DFT results

## epsilon-Ag3Sn
r2SCAN+rVV10 results
K0: 97 GPa

## NiCu15 (P-6m2), B_i
r2SCAN results
binding energy of an extra boron atom to the host lattice: -0.96 eV
change in cell volume induced by one extra boron atom: 10.1 Å^3
change in total magnetic moment of the cell on adding one B atom: 0.00 μB

## ZrPtZn5 (P4/mmm), (112) surface
r2SCAN results
surface energy σ: 1.42 J m-2

## ThOTe (P4/nmm)
r2SCAN results
K0: 35 GPa